{"compound": "Mg₂AgGeTe₄", "space_group": "#121", "system": "Si substituting for Ge, 1/5 substitution", "method": "HSE06 hybrid DFT", "electronic DOS in a window of about ±0.4 eV centered on the Fermi energy [states/eV per atom]": 0.238}